DFT results

- the reaction SiH2OC(CH3)(CHC(CH3)(O))* → SiHOC(CH3)(CHC(CH3)(O))* + H* on Ru(0001): RPBE//rev-vdW-DF2 (remark: not checked against measurements) energy change of the surface reaction, each species adsorbed on its own -0.09 eV
- the reaction MoCl5* → MoCl4* + Cl* on Mo(110) precovered with 10.7 O per nm², 1.12 nm² cell: r2SCAN+rVV10//rev-vdW-DF2 (remark: this method puts whole depositions too far uphill; the layer rearranges into a higher form than its reference, and a lower one may exist; it may split as it lands; a ligand has nearly left the adsorbed molecule; the layer has a lower arrangement that the search missed) energy change of the surface reaction, each species adsorbed on its own -1.71 eV
- SiO₂(101) (α-cristobalite, 4.9 single SiOH/nm²), reaction OH* + aniline → NHPh* + H2O, cell footprint 1.63 nm²: ωB97M-V//r2SCAN+rVV10 (remark: not checked against measurements) ΔE_r for forming the adsorbed products from the non-interacting reactants 0.03 eV, E(separated products) − E(separated reactants) 0.59 eV, overall reaction energy, separated reactants to separated products (annealed surface) 0.12 eV, reaction energy for desorption of the gaseous product 0.55 eV